Calculated properties

LaMg<sub>4</sub>O(BO<sub>3</sub>)<sub>3</sub> [No. 8] by r2SCAN meta-GGA -> formation enthalpy -2.94 eV/atom
Ti<sub>3</sub>N<sub>2</sub> (titanium nitride) [No. 71] by r2SCAN meta-GGA -> formation enthalpy -1.67 eV/atom
Sr-Sn compound Sr<sub>2</sub>Sn [No. 62] by r2SCAN meta-GGA -> formation enthalpy -0.75 eV/atom
TaV2C [P63/mmc] by r2SCAN meta-GGA -> formation enthalpy -0.32 eV/atom
Na<sub>5</sub>YO<sub>4</sub> (sodium yttrium oxide) [No. 61] by HSE06 hybrid DFT -> formation enthalpy -1.83 eV/atom
InSe<sub>2</sub> (indium selenide) [No. 14] by r2SCAN+rVV10 -> formation enthalpy -0.52 eV/atom
Zr4Zn2N [Fd-3m] by r2SCAN meta-GGA -> formation enthalpy -0.79 eV/atom
CaBi<sub>2</sub>Te<sub>4</sub> (calcium bismuth telluride) [No. 166] by vdW-DF3-opt2 -> formation enthalpy -0.62 eV/atom